DFT results

formula  space group  system  theory  average volume per atom [Å3/atom]
trigonal ordered Hg₀.₂₅Zn₀.₇₅S  P3m1  -  PBEsol  21
luzonite-type Ga₀.₇₅In₀.₂₅P  -  -  PBE+D3  22
hexagonal GeRu₂  P6₃/mmc  at 4.5 GPa  SevenNet-0 (machine-learned potential)  14
tetragonal ordered Li₀.₅Na₀.₅InSe₂  I-4  -  MACE-MPA-0+D3(BJ) (machine-learned potential)  28
tetragonal ordered Mg₀.₅Zn₀.₅O  P-4m2  -1% biaxial strain in the (001) plane  SevenNet-l3i5+D3(BJ) (machine-learned potential)  12
rhombohedral C₃NbTa₂V  R3m  at 15 GPa  MACE-MPA-0 (machine-learned potential)  11
monoclinic C₆CrTa₅  C2/m  -  PET-OMat-S (machine-learned potential)  11
tetragonal AlNbO₆Pb₂  P4/mmm  +3% uniaxial strain along [110]  PBE  13